DFT results

ωB97X-D3(BJ) run on gaseous S(OH)(OtBu)⁺, doublet, cation of: (tert-butoxo)(hydroxo)sulfur finished: Hirshfeld charge of the sulfur atom = 0.53 e, net Hirshfeld charge of the hydroxide ligand = 0.12 e, q_Hirshfeld(OtBu) = 0.35 e, Hirshfeld N_α − N_β for the S atom = 0.63, Hirshfeld spin population of the OH ligand = 0.16, spin population on t-BuO (Hirshfeld) = 0.21
ωB97X-D3(BJ) run on gaseous S(NEt2)2⁻, doublet, in loosely held pieces, anion of: bis(diethylamido)sulfur (remark: the ion is at best metastable) finished: Hirshfeld charge of the sulfur atom = -0.47 e, Hirshfeld N_α − N_β for the S atom = 0.03
ωB97X-D3(BJ) run on gaseous S(OEt)2, name: diethoxosulfur finished: Hirshfeld charge of the sulfur atom = 0.12 e, q_Hirshfeld(OEt) = -0.06 e